Crystal	Case	Theory	Remark	Result
bare Cu(100) surface	ordered monolayer of the phosphonic acid C18H39O3P (R-PO(OH)2 → RPO3* + H2, R = octadecyl), packing density 3.94 molecules/nm², 1 per supercell	rev-vdW-DF2	-	n(gauche) for the tail bonds 0 per cell; average number of molecule–surface bonds 4 per molecule; bond length ⟨r(O_mol–Cu_surf)⟩ 1.96 Å
InGaZnO4 in a low-density amorphous state at 4.75 g/cm³	O atom (bonded to 1 Ga and 2 Zn; 3.80 Å from the defect) at interstitial H (charge -1; as H on metal; nearest metals Ga at 1.6 Å, In at 2.3 Å, Zn at 2.7 Å, Ga at 3.0 Å and Ga at 3.0 Å)	r²SCAN	not checked against measurements; a learned potential made the glass; usually not the lowest form at this charge; includes a lasting rearrangement of the glass; without the cell's charged background, about 0.2 eV higher per unit of positive charge; with the core hole its sign may differ	initial-state ΔBE(O 1s) vs. the O mean in the defect-free film -0.59 eV; initial-state chemical shift of the O 1s XPS binding energy from the same atom's defect-free value 0.10 eV
amorphous SiO2 with 4.1 OH per nm²	reaction O-H* + HfCp2Cl2 → O-Hf(C5H5)2Cl* + HCl (HfCp2Cl2 = dichlorobis(cyclopentadienyl)hafnium) at a full inhibitor layer of acetic acid (bound by AcOH + OH* → C2H3O2* + H2O; 3.4 per nm²), less one molecule per cell,, 1.45 nm² cell	rev-vdW-DF2//r²SCAN+rVV10	not checked against measurements; one patch of a glass that a learned potential made; the separated products may be too high; the slab has a lower form	overall energy change of reaction from isolated reactants to isolated products -0.01 eV
atomic I on Ni(111)	-	rev-vdW-DF2	this method missed its lab check on binding energies	adsorption free energy in the harmonic approximation at 200 °C and 10 Pa -2.19 eV; adsorption free energy in the harmonic approximation at 300 °C and 10 Pa -1.99 eV; adsorption free energy in the harmonic approximation at 400 °C and 10 Pa -1.78 eV
the reactant complex of the gas-phase ligand exchange IrCl(CO)3 + Al(CH3)3 → Ir(CH3)(CO)3 + Al(CH3)2Cl	singlet	ωB97X-D3(BJ)	-	aluminum–chlorine distance for the bond that the reaction forms 2.47 Å; MBO(Al–Cl) for the bond formed during the reaction 0.41
a-InGaZnO (In:Ga:Zn = 4:1:1)	O atom (bonded to 2 In and 1 Ga; to 3 In and 1 Ga without the defect; 3.09 Å from the defect) at an O vacancy (charge +2; the missing O was bonded to 3 In and 1 Zn; nearest metals In at 2.4 Å, In at 2.6 Å, Zn at 2.6 Å, In at 2.7 Å and In at 3.3 Å)	HSE06 on r²SCAN geometries	such values missed their lab check; a learned potential made the glass; the sign means little, as η is near 1	C_Q (e²qQ/h) of ¹⁷O -2.93 MHz
amorphous In-Ga-Zn oxide (In:Ga:Zn = 3:1:2)	O atom (bonded to 1 In, 1 Ga and 1 Zn; to 3 In without the defect; 3.93 Å from the defect) at interstitial H (charge -1; as a hydroxyl; nearest metals Zn at 2.2 Å, In at 2.5 Å, In at 2.7 Å, Ga at 3.3 Å and Ga at 3.3 Å)	r²SCAN	not checked against measurements; a learned potential made the glass; the structure isn't a minimum in HSE06; it may ionize in a larger cell; metals trap two of the electrons, and in HSE06 such forms are almost never as stable as charge +1; includes a lasting rearrangement of the glass; without the cell's charged background, about 0.2 eV higher per unit of positive charge; with the core hole its sign may differ	initial-state ΔBE(O 1s) vs. the O mean in the defect-free film -0.09 eV; initial-state chemical shift of the O 1s XPS binding energy from the same atom's defect-free value 0.76 eV
(001)-oriented ferroelectric KNbO3 film (P4mm) sandwiched between short-circuited VN(001) electrodes	17 cation planes thick, ending in NbO2, rock-salt VN strained to fit the film, abrupt single-domain model, planes counted from the interface that the polarization points away from	r²SCAN+rVV10	not checked against measurements	average Bader charge of the cations in cation plane 13 2.84 e; average Bader charge of the cations in cation plane 14 0.83 e; average Bader charge of the cations in cation plane 15 2.83 e; average Bader charge of the cations in cation plane 16 0.83 e; average Bader charge of the cations in cation plane 17 2.44 e
a-Ga-Zn-O (cation ratio Ga:Zn = 1:2)	O atom (bonded to 2 Ga and 1 Zn at 1.88 to 2.03 Å), quenched structure 2, no defects	LAK on r²SCAN geometries	such values missed their lab check; a learned potential made the glass	C_Q (e²qQ/h) of ¹⁷O 5.42 MHz
wurtzite-type ZnO with magnesium substituted on 41.7% of the cation sites	zero external stress, random alloy modelled by one Zn28Mg20O48 SQS	r²SCAN+rVV10	this method missed its lab check	in-plane optical dielectric constant (perpendicular to c) 3.53; ε∞ (E ∥ c) 3.59
beta-silicon nitride	interstitial oxygen complexed with interstitial hydrogen, charge 0, spin 1/2, about C1 symmetry, nucleus: H with 1 O at 0.97 Å, part of the defect, 0.97 Å from the atom with the most spin	HSE06	this charge is never the stable one	weakest principal component of the ¹H hyperfine interaction 18.9 MHz; ¹H A-tensor principal component of second-largest magnitude -58.9 MHz; ¹H HFC Azz (principal value of largest magnitude) -95.4 MHz
OH adsorbed on the clean GaAs(110) surface	molecularly adsorbed at 0.74 per nm²	r²SCAN+rVV10	-	distortion energy of the surface on adsorption 1.12 eV; E(adsorbate in adsorbed geometry) − E(relaxed free adsorbate) 0.00 eV; adsorbate-surface interaction energy relative to the deformed fragments -3.75 eV; non-local van der Waals contribution to the adsorption energy -0.08 eV; ZPE change on adsorption 0.12 eV; harmonic wavenumber of the highest-frequency adsorbate mode 3769 1/cm